Simulation summary

Within rev-vdW-DF2 on r2SCAN+rVV10 geometries, one H2 molecule in a-SiO2 after densification (at the minimum-energy site of one simulation cell, centre 2.64 Å from the closest atom of the guest-free glass, closest contact H···O = 2.47 Å) (remark: not checked against measurements; the glass is a bond-switching model) is found to have a solution energy E_sol (gas-phase reference, negative = bound) of -0.02 eV.
Within B3LYP-D4/C-PCM with no outer waters, [Pt(NH3)2(H2O)2]²⁺(aq) (square-planar geometry, singlet state) is found to have a highest vibrational wavenumber in the harmonic approximation of 3773 cm^-1.